Formula  Space group  Case  Method  Enthalpy of formation [eV atom⁻¹]
WCoSi  Cmcm  -  r2SCAN+rVV10  -0.4
NaCaAs  P4/nmm  -  DFT-PBE  -0.8
HfZrB4  Cmmm  -  DFT-r2SCAN  -0.6
La3CoO6  Cmc21  -  r2SCAN+U  -3.1
SrSiI  P-3m1  -  optB86b-vdW  -1.0
HfSnO4  P2/c  -  r2SCANh  -2.8
K2AgBi  Cmcm  -  DFT-PBE  -0.3
NaTlGa2Se4  I422  -  r2SCAN+rVV10  -0.8
MnNiSn  F-43m  -  r2SCAN+rVV10  -0.2
ReOs2B  P3m1  no spin  DFT-r2SCAN  -0.1
Nb3Mn2Ge3O  P63/mcm  -  DFT-r2SCAN  -0.7
SrMo2O4  P21/m  -  r2SCAN+U  -2.3